According to SCAN+rVV10, Ba2MnCo3Sb4 [C222] (remark: doubtful: it includes the strain energy of another functional's geometry) has an energy of mixing from BaCo2Sb2 and BaMn2Sb2 in the I4/mmm structure of 13.62 meV/atom. According to TASK, HfZrS3Se [Pm] (uniaxial ε_[001] = +2%, ε⊥ = 0) has a calculated band gap of 1.62 eV.